{"compound": "Tl2PbO4", "space_group": "Fd-3m", "system": "gap: HSE06, wavelength: 193, period: 100, width: 30, height: 150", "method": "an index that was given by hand", "remark": "with an index that was given by hand", "wire-grid polarizer extinction ratio at 193 nm [dB]": 30.6, "wire-grid transmittance T at λ = 193 nm [%]": 26, "film n at 193 nm": 2.63, "extinction coefficient k of the film at 193 nm": 1.90}
{"compound": "chalcopyrite magnesium silicon diphosphide", "space_group": "I-42d", "system": "gap: HSE06, wavelength: 193, period: 100, width: 30, height: 150", "method": "an index that was given by hand", "remark": "with an index that was given by hand", "wire-grid polarizer extinction ratio at 193 nm [dB]": 22.3, "wire-grid transmittance T at λ = 193 nm [%]": 40, "film n at 193 nm": 1.76, "extinction coefficient k of the film at 193 nm": 3.09}